Computed values

With HSE06, we obtain for substitutional platinum on the gallium site in luzonite Ga3AlAs4 (alloy with ordered site occupancies) a zero phonon line (electron capture at charge 0) of 0.87 eV, a relaxation energy (electron capture at charge 0) of 0.18 eV, a mean phonon energy (electron capture at charge 0) of 23 meV, a lower bound on the Huang Rhys factor (electron capture at charge 0) of 7.5, a classical barrier to nonradiative capture (electron capture at charge 0) of 0.68 eV and an emission peak if radiative (electron capture at charge 0) of 0.70 eV. With PBE0-D3(BJ)/SMD//B3LYP-D4, we obtain for the aqueous cleavage of the Si-Si bond of SiF3-SiH2BH3⁻ (a cluster model of boron-doped silicon) by F⁻ (microsolvated by 3 extra waters, 1 mol/L etchant, associative route) (remark: this method missed its lab check; continuum solvation is poor at so high a charge) a Gibbs energy of the reactant complex relative to the separated reactants (25 °C) of 39.7 kJ/mol, a Gibbs energy of the intermediate relative to the separated reactants (adduct, 25 °C) of 19.3 kJ/mol, a Gibbs energy of the second transition state relative to the separated reactants (Si-O forms, Si-Si breaks and H transfer, 25 °C) of 130.3 kJ/mol and a Gibbs energy of the product complex relative to the separated reactants (25 °C) of -87.2 kJ/mol.